gas-phase dissociative electron attachment e⁻ + InMe2(OAc) → InMe2⁻ + OAc by r²SCAN-D4//ωB97X-D3(BJ) (remark: not checked against measurements) -> reaction threshold energy from thermochemistry at 0 K 3.06 eV
amorphous InGaZnO4 surface with an OH density of 6.9 nm⁻², reaction O-H* + O-SiMe2(NMe2)* → (O)2SiMe2* + HNMe2 (later ligand exchange; following O-H* + SiMe2(NMe2)2 → O-SiMe2(NMe2)* + HNMe2; the grafted Si is bonded to one O of the surface), periodic surface cell, 1.16 nm² by rev-vdW-DF2//r²SCAN+rVV10 (remark: r2SCAN+rVV10 missed its lab check on barriers; a higher saddle may lie on the way; may be largely strain; one patch of a glass that a learned potential made; the saddle covers only part of the step) -> activation energy Ea 1.07 eV
polar orthorhombic hafnium dioxide (space group Pca21, orthorhombic), Ti-on-Hf substitution (Ti_Hf), overall spin moment 2 μB when the defect charge is +2, 1 μB when it is +1 by DD-r²SCAN (remark: the same atoms are lower as another defect; from an extrapolated curve; such barriers missed their lab check, and real ones can be far lower) -> height of the crossing point above the initial-state minimum in the configuration coordinate diagram, hole capture at q = +1 0.04 eV, nonradiative hole capture barrier in the Marcus approximation, charge state +1 before capture 0.04 eV
NiSi(010) surface step CH3CH2CH2CH3(ad) → CH3CH2CH2CH2(ad) + H(ad) (Ni/Si-terminated, cell edges b < a < c) by optB88-vdW//rev-vdW-DF2 (remark: not checked against measurements) -> reaction energy E_rxn, non-interacting separate adsorbates -0.53 eV
In-Ga-Zn oxide (amorphous, 5:1:6 metal atomic ratio), O atom (bonded to 2 In and 2 Zn; 2.94 Å from the defect) at an O vacancy holding one H (charge -1; as H on metal; the missing O was bonded to 3 In; nearest metals In at 1.9 Å, In at 2.2 Å, In at 2.4 Å, In at 2.5 Å and Ga at 3.6 Å) by r²SCAN (remark: such values missed their lab check; a learned potential made the glass; it may ionize in a larger cell; metals trap two of the electrons, and in HSE06 such forms are almost never as stable as charge +1; includes a lasting rearrangement of the glass) -> nuclear quadrupole coupling constant C_Q of ¹⁷O -1.30 MHz, electric-field-gradient (EFG) asymmetry η 0.38
GaAs(100)-(2×2), ending in As dimers with one H each, etch step *AsH + HBr(g) → Br (on 2 Ga) + *AsH-H (HBr splitting its H-Br bond), 1.28 nm^2 surface supercell by r²SCAN+rVV10 -> new arsenic–hydrogen bond length in the product 1.52 Å
InP (indium(III) phosphide), Be-on-In substitution (Be_In), -1 charge state, excluding phonon scattering by free carriers by HSE06 (partly with r²SCAN force constants) + T-matrix and Boltzmann transport (remark: the same calculation in r2SCAN missed its lab check on dopants that give free carriers; the defect's scattering is probably a little low) -> phononic thermal conductivity at room temperature with 1 × 10¹⁷ defects per cubic centimeter 71.6 W/m-K, lattice component of the thermal conductivity at room temperature with 1 × 10¹⁸ defects per cm³ 70.3 W/m-K, κL at room temperature with 1 × 10¹⁹ defects/cm³ 61.1 W/m-K, lattice thermal conductivity at room temperature for a defect concentration of 1 × 10²⁰ cm⁻³ 33.5 W/m-K, lattice thermal conductivity at room temperature for a defect concentration of 1 × 10²¹ cm⁻³ 13.0 W/m-K
5-layer stack of MoS2 in AbA CaC AbA CaC AcA stacking, stacking notation starts at the bottom, capitals mark anions by rev-vdW-DF2 (remark: not checked against measurements) -> calculated Eg 0.9 eV
gas-phase reaction Zr(NMe2)3(SMe) → Zr(NMe2)3 + SMe by ωB97M-V//PBE0-D3(BJ) (remark: not checked against measurements) -> bond dissociation enthalpy at 298 K 372.7 kJ/mol, ΔG_rxn at 298 K and 1 bar 326 kJ/mol, ΔG_rxn at 500 K and 1 bar 291 kJ/mol, ΔG_rxn at 700 K and 1 bar 256 kJ/mol
gas-phase dissociative electron attachment e⁻ + RuCp(CO)2 → Ru(CO)2 + Cp⁻ by PBE0-D3(BJ)//ωB97X-D3(BJ) (remark: not checked against measurements) -> reaction threshold energy from thermochemistry at 0 K 2.33 eV
regular Si-O bond near the interface of HfO2/SiO2 on Si0.75Ge0.25(001) strained to Si, 0.5 Å into the amorphous SiO2 from interface 1, the upper (001) face of Si0.75Ge0.25 against SiO2, total charge 0, reaction: Si-O + NH3 → Si-NH2 + H-O by HSE (remark: one path at one site in one model; may include a change elsewhere in the stack; not checked against measurements) -> forward energy barrier 3.09 eV
HCOOH adsorbed on Ru(10-15) precovered with 0.6 cymene per nm², 1.69 nm² cell, cymene: p-cymene by RPBE//rev-vdW-DF2 (remark: the same calculation in rev-vdW-DF2 missed its lab check on clean surfaces; an adsorbed state may be short-lived; the search may have missed a lower arrangement of the layer) -> E_ads (negative if bound) -0.42 eV